gas-phase dissociative ionization e⁻ + GeF4(OMe2) → GeF4⁺ + Me2O + 2 e⁻ by PBE0-D3(BJ)//ωB97X-D3(BJ) (remark: not checked against measurements) => minimum energy thermochemically required for the reaction at 0 K 14.92 eV
β-silicon nitride, C on the N site adjacent to the O interstitial (C(N)–Oᵢ), charge +2, spin 1/2, on the N site with 3 Si at a mean 1.73 Å, about C1 symmetry, nucleus: Si with 4 N at 1.70 to 1.92 Å, 2.75 Å from the atom with the most spin by PBEsol on HSE06 geometries => N↑ − N↓ in the atom's Voronoi cell 0.026 electrons
4H-silicon carbide, Hg on the Si site (Hg(Si)), hexagonal Si site, spin moment 2 μB in charge state 0 and 1 μB in charge state -1 by HISS (remark: such values missed their lab check) => photon energy of vertical emission on electron capture at charge 0, if radiative 2.03 eV, vertical optical ionization energy, electron to the conduction band, initial charge state -1 2.71 eV, vertical transition energy for radiative hole capture, initial charge state -1 0.97 eV, vertical photoionization energy for hole emission from charge state 0 1.65 eV
alpha-alumina (R3̄c), Os on the Al site (Os(Al)), spin state with total moment 3 μB for defect charge +2 and 2 μB for defect charge +1 by DFT-HSE06 (remark: such values missed their lab check) => 0 K emission peak width (FWHM) for capture of a CBM electron by the +2 charge state 0.71 eV, photoluminescence linewidth at 0 K for recombination of a valence-band hole with the defect in charge state +1 0.71 eV